Q: What does HSE06 hybrid DFT give for a C–Si defect pair (C$_\text{O}$–Si$_\text{Al}$) in corundum (aluminium oxide) (charge 0, spin 1/2, about C1 symmetry, nucleus: O with 3 Al at 1.88 to 1.98 Å and 1 Si at 1.92 Å, 2.66 Å from the atom with the most spin)?
A: The p-orbital spin population in the atom's PAW sphere is 0.017 electrons.

Task: estimate the HSE06 hybrid DFT result for Sc on Hf's site next to Ta on Hf's site in HfZrO4 (Pc) (polar orthorhombic phase, Hf and Zr in alternate (001) planes, charge -1, spin 1/2, about C1 symmetry, nucleus: O with 1 Ta at 2.05 Å, 1 Zr at 2.13 Å and 1 Hf at 2.15 Å, 2.05 Å from the atom with the most spin).
Answer: p-orbital spin population in the atom's PAW sphere 0.003 electrons

Q: What does HSE06 hybrid DFT give for a substitutional Te impurity at the O site (Te$_\text{O}$) in baddeleyite-type hafnium dioxide (charge +1, spin 1/2, on the O site with 3 Hf at a mean 2.08 Å, about C1 symmetry, nucleus: O with 4 Hf at 2.08 to 2.33 Å, 2.84 Å from the atom with the most spin) (remark: this charge is never the stable one)?
A: The p-orbital spin population in the atom's PAW sphere is 0.010 electrons.